Calculated properties

Formula	Symmetry	Case	Method	Remark	Result
rutile SnO2	P42/mnm	interstitial Li, charge +1, no free-carrier scattering, 1e20 defects/cm³, 300 K, relaxation-time approximation	PBEsol (partly with r2SCAN force constants) + T-matrix and Boltzmann transport	the same calculation in r2SCAN missed its lab check on dopants that give free carriers; the defect's scattering is probably a little low	vibrational frequency below which modes carry 50% of the phonon heat flux 2.8 THz; mean free path below which phonons carry 50% of the heat 60 nm
bare (010)-oriented β-Ga<sub>2</sub>O<sub>3</sub> surface	-	C atom (bonded to 3 F and C; C-F 1.33 to 1.35 Å, C-C 1.55 Å) of intact adsorbed hexafluoroacetylacetone (enol), θ = 0.73 nm⁻²	PBEsol ΔSCF on r2SCAN+rVV10 geometries	not checked against measurements; the surface is metastable, as it has a lower form; at best metastable, as a reacted form is lower; a bond of the surface opens	C 1s XPS chemical shift vs. gas-phase Hhfac (reference C bound to 3 F and C, heavy-neighbor distances 1.32, 1.34, 1.35 and 1.54 Å) -0.97 eV